Task: estimate the WC result for SrAuO₂ (strontium gold oxide) [R3̄m].
Answer: density of electronic states g(E) within roughly 0.4 eV on either side of the Fermi level 1.092 states/eV per atom

Task: estimate the vdW-DF2 result for CaPb₃ intermetallic [Pm3̄m] (remark: doubtful).
Answer: density of electronic states g(E) within roughly 0.4 eV on either side of the Fermi level 0.501 states/eV per atom